DFT results

Q: What does DFT-r2SCAN give for Sc4Co3Au [P4/mmm]?
A: The n(Sc 3d) per atom summed over filled states is 2.0, the mean energy of the filled scandium 3d states measured from the Fermi level is -1.88 eV, the n(Co 3d) per atom summed over filled states is 7.8, the mean energy of the filled cobalt 3d states measured from the Fermi level is -1.99 eV, the n(Au 5d) per atom summed over filled states is 9.5 and the mean energy of the filled gold 5d states measured from the Fermi level is -5.59 eV.

Q: What does r2SCAN+U+rVV10 give for CsMn2GeI8 [C2/m]?
A: The formation energy from the elements is -0.72 eV per atom.

Task: estimate the r2SCAN+U result for Ni5V(PO4)6 [R3].
Answer: electric field gradient V_zz at V 0.34 ×10²¹ V/m², quadrupole asymmetry parameter for vanadium 0.00, magnitude of e²qQ/h at the V site 0.428 MHz and highest NQR transition frequency for V 0.092 MHz

Q: What does DFT-r2SCAN give for Sr2Zn4Sn3Ge [P-4m2]?
A: The avg. Bader charge (Sr) is 1.40 e, the avg. Bader charge (Zn) is -0.08 e, the avg. Bader charge (Sn) is -0.63 e and the avg. Bader charge (Ge) is -0.61 e.

Task: estimate the DFT-r2SCAN result for Li2Al(CO3)(PO4) [P21/m].
Answer: formation energy from the elements -2.43 eV per atom

Q: What does DFT-r2SCAN give for MnRh3H4 [Pm-3m]?
A: The magnetic moment is 0.72 μB/atom.

Q: What does DFT-HSE06 give for andalusite (Al2SiO5)?
A: The computed band gap is 6.83 eV.
Measurements on Al2SiO5 (Pnnm) find a band gap of 9.2 eV (andalusite, 300 K, normal-incidence specular reflectance).

Task: estimate the r2SCAN+rVV10 result for Fr5AgO2Se [P4/mmm].
Answer: NN Ag–O separation 2.01 Å, NN Fr–O separation 2.93 Å and NN Fr–Se separation 3.92 Å

Q: What does DFT-r2SCAN give for HfMnAl [Imma]?
A: The density of states at the Fermi energy is 0.72 per eV per atom.

Q: What does r2SCAN+U give for CaMg6NiO8 [P4/mmm]?
A: The bulk modulus is 160 GPa.

Q: What does r2SCAN+rVV10 give for Sr2ZnO2Br2 [I4/mmm]?
A: The basal-plane hole effective mass is 0.49 m₀.

Task: estimate the r2SCAN+rVV10 result for C4H5O3F3 [C2].
Answer: n(F 2p) per atom summed over filled states 5.3 and centre of gravity of the occupied F 2p states with respect to the top of the valence band -5.01 eV

Q: What does r2SCAN+U give for MgMn2(PO4)2F2 [P-1]?
A: The shear modulus μ is 57.7 GPa, the E is 144 GPa, the ν is 0.25, the calculated density is 3.43 g/cm³, the bulk modulus B is 89.1 GPa and the A^U is 0.87.

Task: estimate the DFT-r2SCAN result for Sr3Pt2Ga4 [C2/m].
Answer: elastic constant C46 -7.0 GPa

Q: What does r2SCAN+rVV10 give for CsZnAuS2 [Cmme]?
A: The electric field gradient V_zz at Cs is 2.52 ×10²¹ V/m², the quadrupole asymmetry parameter for cesium is 0.61, the magnitude of e²qQ/h at the Cs site is 0.209 MHz, the highest NQR transition frequency for Cs is 0.043 MHz, the electric field gradient V_zz at Zn is 1.85 ×10²¹ V/m² and the quadrupole asymmetry parameter for zinc is 0.78.

Q: What does DFT-r2SCAN give for Pt3Si [I4/mcm]?
A: The calculated density is 17.3 g/cm³.
In experiments on Pt3Si (phase not stated), the density is 17.549 g/cm³ (X-ray).